compound; symmetry; case; functional; remark; result
brookite (titanium dioxide); -; -0.5% uniaxial strain along [010]; DFT (PBE); -; "E(ε) − E(0) 0.176 meV per atom; uniaxial normal stress (compression negative) -0.898 GPa"
rhombohedral SrAg4CTe; R3m; -; r2SCAN+D4; -; density of states N(E) averaged over approximately E_F ± 0.2 eV 0.235 states/eV per atom
chromium(III) chloride; -; two-dimensional structure; DFT-LDA; -; computed direct gap E_g,dir 1.618 eV
monoclinic PbSi5Ge5C; Cm; -; DFT-LDA; doubtful: it includes the strain energy of another functional's geometry; E_form 0.17 eV atom⁻¹